First-principles data

When La3SrSbSe4 (Cm, monoclinic) is calculated with r²SCAN, the formation enthalpy is -2.11 eV/atom.
We ran r2SCAN+rVV10 on Zr(CO3)2 (C2/c) and found that its formation enthalpy is -2.16 eV/atom.
We ran r²SCAN on ZnTiN2 (Cc) and found that its formation enthalpy is -1.06 eV/atom.
When antimony arsenide (R-3m, rhombohedral) is calculated with r2SCAN+D4, the formation enthalpy is 0.03 eV/atom.
When NiPd2 (P4/mmm) is calculated with r²SCAN, the formation enthalpy is 0.00 eV/atom.
When Zr2SBr2 (R-3m, rhombohedral) is calculated with r2SCAN+D4, the formation enthalpy is -1.57 eV/atom.
When Ga4AgP3Se2 (Cmc21, orthorhombic) is calculated with r2SCAN+rVV10, the formation enthalpy is -0.49 eV/atom.
We ran r²SCAN on the copper iron nitride CuFe5N4 (P1, triclinic) and found that its formation enthalpy is 0.06 eV/atom.
We ran r²SCAN on Sr2MgO6S (Pmma, orthorhombic) and found that its formation enthalpy is -2.57 eV/atom.
When Cu4TiAs2P2 (P3m1, trigonal) is calculated with r2SCAN+rVV10, the formation enthalpy is -0.30 eV/atom.
We ran r2SCAN+rVV10 on MgGa2TiO6 (P2/c) and found that its formation enthalpy is -2.71 eV/atom.
When SiTeSe (P21/c, monoclinic) is calculated with r2SCAN+rVV10, the formation enthalpy is -0.27 eV/atom.